DFT results

According to PBEsol, K₂SeSO₈ (space group P1, triclinic) has a compression modulus of 16 GPa. According to PBEsol, the lead cadmium telluride Pb₄CdTe₅ (space group I4/mmm, tetragonal) has a compression modulus of 45 GPa. At the HSE06 level, the francium lanthanum oxide FrLaO₂ (space group P6₃/mmc, hexagonal) shows a compression modulus of 70 GPa. According to rVV10, Pb₃Zn₃Te₅Se (space group Cm, monoclinic) has a compression modulus of 24 GPa. According to PBEsol, Na₂SeS (space group P6₃mc, hexagonal) has a compression modulus of 25 GPa. At the PBEsol level, the lithium barium silver phosphide LiBa₂AgP₂ (space group P-6m2, hexagonal) shows a compression modulus of 51 GPa. At the PET-OMAD-S (machine-learned potential) level, the beryllium zinc cadmium telluride BeZnCd₄Te₆ (space group Cm, monoclinic) shows a compression modulus of 44 GPa. At the PBE0 level, the silver cadmium indium sulfide AgCd₂InS₄ (space group I-42m, tetragonal) shows a compression modulus of 58 GPa. According to PBEsol+D4, Cs₂KOI (space group P4/mmm, tetragonal) has a compression modulus of 19 GPa. At the PBEsol level, the barium strontium magnesium arsenide BaSrMgAs₂ (space group Cmc2₁, orthorhombic) shows a compression modulus of 40 GPa. According to MACE-MPA-0 (machine-learned potential), SrPb4S5 (space group Immm) has a compression modulus of 50 GPa. According to SevenNet-0 (machine-learned potential), the barium strontium cadmium antimonide BaSrCdSb₂ (space group Cm, monoclinic) (remark: doubtful: it relaxed to a cell whose proportions differ from the given one's by over 8%) has a compression modulus of 24 GPa.